DFT results

HSE06 on r²SCAN geometries predicts that a Ga atom (neighbours O at 1.89, 1.90, 1.90 and 2.00 Å; H at 1.69 Å; nearest metal Ga at 2.87 Å; 1.69 Å from the defect) at an O vacancy holding one H (charge -1; as H on metal; the missing O was bonded to 1 In and 2 Ga; nearest metals Ga at 2.0 Å, In at 2.1 Å, Ga at 2.2 Å, Ga at 2.6 Å and Ga at 3.4 Å) in amorphous 2:3:1 indium-gallium-zinc oxide (remark: such values missed their lab check; a learned potential made the glass; it may ionize in a larger cell; metals trap two of the electrons, and in HSE06 such forms are almost never as stable as charge +1) has a C_Q (e²qQ/h) of ⁷¹Ga of 18.5 MHz and an electric field gradient asymmetry parameter of 0.28.
DFT-r2SCAN predicts that a Ga atom (bonded to 4 O at 1.82 to 1.93 Å) in amorphous InGaZnO4 of low density (5.53 g/cm³) (defect-free, quenched sample 1) (remark: such values missed their lab check; a learned potential made the glass) has a C_Q (e²qQ/h) of ⁷¹Ga of 18.3 MHz and an electric field gradient asymmetry parameter of 0.48.
LAK on r²SCAN geometries gives a Ga atom (bonded to 4 O; 3.46 Å from the defect) at interstitial H (charge +1; as a hydroxyl; nearest metals Ga at 2.4 Å, Ga at 2.5 Å, Ga at 2.5 Å, Ga at 2.7 Å and In at 3.2 Å) in amorphous In-Ga-Zn oxide (In:Ga:Zn = 1:3:2) (remark: such values missed their lab check; a learned potential made the glass) a C_Q (e²qQ/h) of ⁷¹Ga of 15.0 MHz.
DFT-r2SCAN gives a Ga atom (with a share of the trapped electrons; neighbours O at 1.90, 1.93, 2.08 and 2.19 Å; nearest metal Ga at 2.42 Å; 1.79 Å from the defect) at an O vacancy (charge 0; the missing O was bonded to 3 Ga; nearest metals Ga at 1.3 Å, Ga at 1.8 Å, Ga at 1.9 Å, Ga at 3.2 Å and Ga at 3.4 Å) in am-Ga2O3 (remark: such values missed their lab check; a learned potential made the glass; includes a lasting rearrangement of the glass; the sign means little, as η is near 1) a C_Q (e²qQ/h) of ⁷¹Ga of -15.6 MHz and an electric field gradient asymmetry parameter of 0.93.